DFT results

Q: What does PBEsol give for BaZrO₃ in the perovskite structure with 1 Al and 1 F substituting for Zr and O, respectively, per 8 f.u. (most stable configuration found, fully relaxed, P4 symmetry, pseudocubic a ≤ b ≤ c) (remark: the same calculation in r2SCAN+rVV10 missed its lab check; its symmetry isn't settled)?
A: The soft phonon frequency for polarization along a is 112 cm⁻¹, the soft TO mode frequency for E ∥ b is 112 cm⁻¹, the wavenumber of the soft transverse optical phonon polarised along c is 91 cm⁻¹, the a-axis soft-mode contribution normalized to the a-axis ionic dielectric constant is 0.20, the soft-mode share of the b-axis lattice permittivity is 0.20 and the soft-mode fraction of the ionic dielectric constant along c is 0.20.

Task: estimate the LDA result for rock-salt MgO with 2 Ga for Mg and 2 Li for Mg in 16 formula units (lowest arrangement found, stress-free, space group P4/mmm, pseudocubic axes a ≤ b ≤ c) (remark: the same calculation in r2SCAN+rVV10 missed its lab check).
Answer: soft phonon frequency for polarization along a 179 cm⁻¹, soft TO mode frequency for E ∥ b 275 cm⁻¹, wavenumber of the soft transverse optical phonon polarised along c 275 cm⁻¹, a-axis soft-mode contribution normalized to the a-axis ionic dielectric constant 0.24, soft-mode share of the b-axis lattice permittivity 0.17 and soft-mode fraction of the ionic dielectric constant along c 0.17

Task: estimate the r2SCAN+rVV10 result for Ruddlesden-Popper Ba4Hf3O10 ((001) film at +2% biaxial strain, space group I4/mmm, the ideal Ruddlesden-Popper cell's axes a ≤ b) (remark: this method missed its lab check; functionals give different space groups; r2SCAN+rVV10 missed a lab check of how strain shifts anatase's soft mode).
Answer: soft phonon frequency for polarization along a 98 cm⁻¹, soft TO mode frequency for E ∥ b 98 cm⁻¹, wavenumber of the soft transverse optical phonon polarised along c 118 cm⁻¹, a-axis soft-mode contribution normalized to the a-axis ionic dielectric constant 0.53, soft-mode share of the b-axis lattice permittivity 0.53 and soft-mode fraction of the ionic dielectric constant along c 0.14

Task: estimate the PBEsol result for perovskite KTaO₃:Nb (6 Nb_Ta per 8 f.u.) (stress-free SQS, one configuration, sp. gr. Cm, pseudocubic c ≥ b ≥ a) (remark: the same calculation in r2SCAN+rVV10 missed its lab check; the cell is polar, so this may be a frozen ferroelectric's response; one mode may be slightly unstable; the soft mode is very sensitive to the pseudopotentials).
Answer: soft phonon frequency for polarization along a 153 cm⁻¹, soft TO mode frequency for E ∥ b 153 cm⁻¹, wavenumber of the soft transverse optical phonon polarised along c 75 cm⁻¹, a-axis soft-mode contribution normalized to the a-axis ionic dielectric constant 0.16, soft-mode share of the b-axis lattice permittivity 0.16 and soft-mode fraction of the ionic dielectric constant along c 0.17